First-principles data

In₈As₇N in No. 216 was studied in r2SCAN meta-GGA, where its E_form of the lowest-energy stoichiometric antisite pair equals 2.05 eV.